Calculated properties

RbNbBr6 in F-43m was studied in r2SCAN+rVV10 shifted to the HSE06 gap, where its static index of refraction (electronic only) equals 2.15, its ε∞ equals 4.64, its index of refraction n for 589 nm light equals 2.50, its direct absorption onset at α = 1 μm⁻¹ equals 2.33 eV, its computed excess of the optical onset over the energy gap equals 0.13 eV and its direct absorption onset at α = 10 μm⁻¹ equals 2.69 eV.